First-principles data

## tetragonal RbAgC₂ in P4₂/mmc, tetragonal
DFT-PBEsol results
calculated E_gap: 2.48 eV

## monoclinic MoIrNi in P2₁/m, monoclinic, (001)-plane biaxial strain: -0.5%
SevenNet-l3i5 (machine-learned potential) results
remark: doubtful: it relaxed to a cell whose proportions differ from the given one's by over 8%
cell volume per atom: 13.6 Å³ per atom

## orthorhombic Zn₄SeSTe₂ in Ama2, orthorhombic
DFT-PBEsol results
orientationally averaged effective hole mass (harmonic average): 0.233 m0
total energy with respect to the I-4-ordered phase: 7.593 meV/atom

## Al3AsSeS2 in Cm
optB88-vdW results
calculated E_gap: 0.00 eV

## trigonal Nb₄Al₃Mo₂ in P-3m1, trigonal
DFT-HSE06 results
enthalpy of formation: -0.17 eV atom⁻¹

## SnSe3 in P4/nmm
LDA+SOC results
remark: doubtful: it relaxed to a cell whose proportions differ from the given one's by over 8%
DOS near EF (about ±0.2 eV): 0.432 states/eV per atom

## tetragonal Hf₅WCo₄ in P4/mmm, tetragonal
DFT-r2SCAN results
DOS near EF (about ±0.2 eV): 0.551 states/eV per atom
spin polarization near the Fermi level: 33.15 %
maximum spin magnetic moment on a single atom: 1.405 Bohr magnetons

## tetragonal UPt₂In in I4/mmm, tetragonal
MACE-MPA-0 (machine-learned potential) results
enthalpy of formation: -0.58 eV atom⁻¹